Calculations on an O atom (neighbours Ga at 1.88 Å (which has 5 O), Zn at 1.92 Å (4 O), In at 2.10 Å (5 O)) in amorphous In-Ga-Zn-O (In:Ga:Zn = 1:1:2) (defect-free, quenched sample 1, 1 eV broadening, energy scale calibrated to ZnO's measured peak) with r2SCAN with half a core hole (remark: not checked against measurements; a learned potential made the glass) yield a peak cross-section of the O K-edge absorption (1st of 5 peaks) of 0.90 Mb, a peak cross-section of the O K-edge absorption (2nd of 5 peaks) of 0.66 Mb, a peak cross-section of the O K-edge absorption (3rd of 5 peaks) of 0.82 Mb, a peak cross-section of the O K-edge absorption (4th of 5 peaks) of 0.82 Mb and a peak cross-section of the O K-edge absorption (5th of 5 peaks) of 0.73 Mb.
Calculations on an O atom (bonded to 3 Ga; 2.86 Å from the defect) at an O vacancy (charge 0; the missing O was bonded to 1 In and 1 Ga; nearest metals Ga at 1.6 Å, In at 1.7 Å, Ga at 2.8 Å, Zn at 3.0 Å and Ga at 3.7 Å) in amorphous In-Ga-Zn-O (In:Ga:Zn = 1:4:1) with r2SCAN meta-GGA (remark: not checked against measurements; a learned potential made the glass; with the core hole its sign may differ) yield an initial-state O 1s binding-energy shift (relative to its element's mean in the defect-free film) of 0.13 eV and an initial-state O 1s binding-energy shift (relative to the same atom without the defect) of -0.02 eV.
With PBE0-D3(BJ), we obtain for gaseous ScCl3(OMe2) a Sc-Cl distance (centre to ligand) of 2.299 Å, a Sc-O distance (centre to ligand) of 2.130 Å, an intrinsic atomic orbital charge on the central Sc of 1.25 e and a Bader charge on the central Sc of 2.02 e.
With r2SCAN+rVV10, we obtain for zinc-blende-type AlN alloyed with Sr and Sn at cation fractions of 4.17% and 4.17%, respectively (stress-free, one quasi-random Al44Sr2Sn2N48 cell) a mean Bader charge of Al of 2.49 e, a mean Bader charge of Sn of 1.98 e, a mean Bader charge of Sr of 1.38 e and a mean Bader charge of N of -2.42 e.
With r2SCAN+rVV10, we obtain for the etch step (*O)2SiF2 + HF(g) → (*O)SiF3 + *OH (HF breaking the Si-O back bond, with a neighbouring group of the surface as the proton's relay; once the site has reacted with 1 HF) on a-SiO2 surface, OH coverage 4.1 nm⁻² (at a site where one Si atom starts bonded to F at 1.57, F at 1.58, O at 1.59, O at 1.61 Å, 1.45 nm² cell) (remark: one patch of a glass that a learned potential made; one site of one small amorphous model; the surface is metastable, as it has a lower form) a lower bound on the transition state's imaginary frequency of 1077 cm-1.
With r2SCAN on r2SCAN+rVV10 geometries, we obtain for the 180° domain wall on (010) in polar orthorhombic (Pca21) Hf0.964Y0.018Nb0.018O2 (with the tetragonal pattern reversed and the polar layers in register, which is locally Pbca, one random arrangement of 168 sites) (remark: not checked against measurements) a wall energy of -19 mJ/m².
With PBEsol on HSE06 geometries, we obtain for the H_i defect in alpha-quartz germanium dioxide (space group P3121) (charge 0, spin 1/2, about C1 symmetry, nucleus: Ge with 3 O at 1.78 to 1.82 Å, with the most spin) (remark: this charge is never the stable one; the sign means little, as η is near 1) a quadrupole coupling eQVzz/h of ⁷³Ge of 19.8 MHz.
With r2SCAN+rVV10, we obtain for atomic H adsorbed on fluorinated rutile TiO2(110), with 5.2 terminal F and 5.2 bridging F per nm² (coverage 0.87 per nm²) (remark: a self-trapped state could be lower; the gap nearly closes, so it's sensitive to the cell and method; the surface is metastable, as it has a lower form) a net Bader charge on the adsorbate of 0.75 e, a vacuum level shift on adsorption of -0.44 eV and a magnitude of the adsorbate's Hirshfeld spin moment of 0.00 μB.
Calculations on a shorted capacitor of wurtzite Al0.67Sc0.33N (0001) between SrO-ended SrIrO3(001) electrodes (8 cation planes thick, ordered alloy with zigzag chains of the rarer cation, cubic perovskite SrIrO3 strained to fit the film, single domain, polarity named as it started, planes counted from the interface that the polarization points away from) with r2SCAN+rVV10 (remark: not checked against measurements; the electrode is strained by up to 5.1%; the film didn't stay uniform, so its phase and any polarization are only the starting ones; an electrode reconstructed; an interface reacted) yield a density of states at the Fermi level in cation plane 7 of 0.00066 per eV per cation and a density of states at the Fermi level in cation plane 8 of 0.0031 per eV per cation.
With optB88-vdW//rev-vdW-DF2, we obtain for Ti(NH3)I2* dissociation into TiI2* and NH3* on the N/Ti-terminated TiN(100) surface (remark: the same calculation in rev-vdW-DF2 missed its lab check) an activation barrier from the adsorbed reactant of 0.17 eV.
With r2SCAN on r2SCAN+rVV10 geometries, we obtain for a surface Ir atom (bonded to H and 9 Ir; 0.1 Å above the adsorbate-free surface's top heavy atom) beside intact adsorbed GaMe3 on bare Ir(111) slab (coverage 0.98 per nm²) (remark: at best metastable, as a reacted form is lower) a Bader charge of Ir (ground state) of 0.00 e and a Bader charge of Ir (with the core hole, counting its charge) of -0.15 e.
With ωB97M-V//ωB97X-D3(BJ), we obtain for gaseous Be(OH) (name: hydroxoberyllium) a Be 2s share of the extra electron's orbital in the relaxed anion of 76 %, a share of the extra electron's orbital in the relaxed anion that lies outside the free atoms' occupied shells of 18 % and a root-mean-square radius of the extra electron's orbital in the relaxed anion of 2.2 Å.
Calculations on SiCl2SiCl3* on Ni/Si-terminated NiSi(111) with RPBE//rev-vdW-DF2 (remark: the same calculation in rev-vdW-DF2 missed its lab check) yield a formation energy (against HCl(g), SiH4(g) and H2(g)) of -3.65 eV.
Calculations on the reaction O-H* + MoOCl4 → O-MoCl4(OH)* on amorphous Si2N2O surface terminated with 1.7 NH2, 3.4 OH and 3.4 NH groups per nm² (1.18 nm² cell) with optB88-vdW//r2SCAN+rVV10 (remark: not checked against measurements; its edge-sharing tetrahedra may be unusually reactive; one patch of a glass that a learned potential made; the product is barely a minimum; the slab has a lower form) yield a reaction energy (from the separated reactants to the adsorbed products) of -0.53 eV.
Calculations on the reaction O-H* + O-Hf(C5H5)(NMe2)2* → (O)2Hf(C5H5)(NMe2)* + HNMe2 (later ligand exchange; following O-H* + HfCp(NMe2)3 → O-Hf(C5H5)(NMe2)2* + HNMe2; the grafted Hf is bonded to two O of the surface) on hydroxylated ZrO2 (monoclinic) (-111), 4.5 bridging OH/nm^2 (1.33 nm² cell) with r2SCAN+rVV10 yield a Bader charge of the reacting O atom at the transition state of -1.30 e, a Bader charge of the reacting H atom at the transition state of 0.58 e, a Bader charge of the reacting Hf atom at the transition state of 2.47 e and a Bader charge of the reacting N atom at the transition state of -1.22 e.
With rev-vdW-DF2//r2SCAN+rVV10, we obtain for the reaction N-SiH2I* + NH2 → N-SiHI* + NH3 (hydrogen abstraction by a radical; following N-H* + SiH2I2 → N-SiH2I* + HI; the grafted Si is bonded to one NH of the surface) on β-Si3N4(0001) terminated with 6.0 NH2 and 6.0 NH groups per nm² (1.50 nm² cell) (remark: not checked against measurements; no other adsorption site was searched) an adsorption energy before reaction (negative if bound) of -0.25 eV.
With DLPNO-CCSD(T)/CBS//B3LYP-D4 plus ωB97M-V/SMD solvation, we obtain for the aqueous Ge(SiH3)(OH)2-SiH3 + HF2⁻ reaction (Ge–Si cleavage, SiGe cluster model) (3 further explicit waters, etchant at 1 mol/L, associative path) (remark: this method missed its lab check) a Gibbs energy of the product complex relative to the separated reactants (25 °C) of -12.6 kJ/mol.
Calculations on the pre-reactive complex for gas-phase ligand exchange between PtCl2(CO)2 and BH3 to form PtHCl(CO)2 and BH2Cl (singlet) with ωB97X-D3(BJ) yield a Pt-Cl distance (bond that the reaction breaks) of 2.30 Å, a Pt-Cl Mayer bond order (bond that the reaction breaks) of 0.69, a B-H distance (bond that the reaction breaks) of 1.21 Å, a B-H Mayer bond order (bond that the reaction breaks) of 0.97, a Pt-H distance (bond that the reaction forms) of 3.57 Å and a Pt-H Mayer bond order (bond that the reaction forms) of 0.00.
Calculations on the gas-phase ion-pair formation e⁻ + AlEtCl2 → AlEtCl⁺ + Cl⁻ + e⁻ with ωB97M-V//ωB97X-D3(BJ) (remark: not checked against measurements) yield a thermochemical threshold energy at 0 K of 8.31 eV.
Calculations on magnesium and titanium co-doped GaN, rocksalt phase, at 4.17% and 4.17% of the cation sites, respectively (stress-free, one quasi-random Ga44Mg2Ti2N48 cell) with r2SCAN+rVV10 yield an effective coordination number of Ga of 6.0, a mean bond length of Ga of 2.105 Å, an effective coordination number of Ti of 5.9, a mean bond length of Ti of 2.084 Å, an effective coordination number of Mg of 6.0 and a mean bond length of Mg of 2.179 Å.
With rev-vdW-DF2//r2SCAN+rVV10, we obtain for the reaction HfCp2Me2 → Hf(C5H5)Me2* + C5H5* (HfCp2Me2 = bis(cyclopentadienyl)dimethylhafnium) on Pt(111) (clean surface) (1.07 nm² cell) (remark: r2SCAN+rVV10 missed its lab check on barriers; a higher saddle may lie on the way; its electronic state is in doubt) a transition-state energy (relative to the separated reactants) of -1.53 eV.
With RPBE on rescaled r2SCAN geometries, we obtain for a freestanding 0.66 nm (100) film of tetragonal tantalum phosphide (TaP) (space group I41md) (4 atomic layers) a density of states at the Fermi level of 0.469 states/(eV atom).
With r2SCAN meta-GGA, we obtain for an In atom (bonded to 6 O; 2.56 Å from the defect) at interstitial H (charge +1; as a hydroxyl; nearest metals In at 2.6 Å, In at 2.7 Å, In at 2.8 Å, Ga at 2.9 Å and In at 3.5 Å) in amorphous In-Ga-O with In:Ga = 3:1 (remark: such values missed their lab check, which had only other elements; a learned potential made the glass) a quadrupole coupling C_Q of ¹¹⁵In of 170 MHz and a field-gradient asymmetry η of 0.58.
Calculations on a Zn atom (neighbours O at 1.85, 1.86 and 2.04 Å; nearest metal Ga at 2.94 Å; 2.52 Å from the defect) at an O vacancy (charge +2; the missing O was bonded to 2 In, 1 Ga and 1 Zn; nearest metals Zn at 2.5 Å, In at 2.5 Å, Ga at 2.7 Å, In at 2.8 Å and Zn at 3.1 Å) in amorphous InGaZnO4 (a-InGaZnO4) with r2SCAN ΔSCF (remark: not checked against measurements; a learned potential made the glass; without the cell's charged background, about 0.2 eV higher per unit of positive charge) yield a core-level Zn 2p binding-energy shift (relative to its element's mean in the defect-free film) of 0.57 eV.